formula  space group  system  functional  remark  result  measured
Ca2Sc2CAs2  No. 187  ε = +3.6% along [0001], all other strain components zero  PBE  without LO-TO splitting  ω_max(Γ) 355 cm^-1  -
MoPd2Co3Si3  Amm2  -  PBEsol  -  D(E) averaged from about 0.2 eV below to about 0.2 eV above E_F 0.739 states/eV per atom  -
HfWB2  No. 38  -  MACE-MPA-0 (machine-learned potential)  -  heat of formation -0.69 eV/atom  -
KBiHf2O6  No. 25  -  r2SCAN  -  computed E_g (direct) 3.867 eV  -
TaNbS5  I4mm  -  SevenNet-0 (machine-learned potential)  -  heat of formation -0.60 eV/atom  -
Lu2Sn2O7  Fd-3m  -  MACE-MPA-0 (machine-learned potential)  -  V/N 12.5 Å3/atom  -
GaS  F-43m  -  PBE+D3(BJ)  -  mass density 3.416 g/cc; average nearest-neighbor distance 2.523 Å; lattice constant a 5.828 Å; d_min(Ga–any atom) 2.523 Å  GaS (hexagonal (lamellar), P63/mmc): density = 3.86 g/cm³
rock-salt VC  Fm-3m  -  RPBE  -  D(E) averaged from about 0.2 eV below to about 0.2 eV above E_F 0.586 states/eV per atom; avg. Fermi velocity v_F 4.521 10⁵ m/s  -
TaHfMoC3  No. 156  -  r2SCAN  -  heat of formation -0.62 eV/atom  -
MgZn  No. 221  -  PET-OMAD-S (machine-learned potential)  -  energy difference ΔE with respect to the P63/mmc phase 3.64 meV per atom  -
LaLuAl2O6  No. 125  -  r2SCAN  doubtful: it includes the strain energy of another functional's geometry  heat of formation -3.55 eV/atom  -
Cd2BiCl  R-3m  -  PBEsol+D3  doubtful: it includes the strain energy of another functional's geometry  heat of formation -0.18 eV/atom  -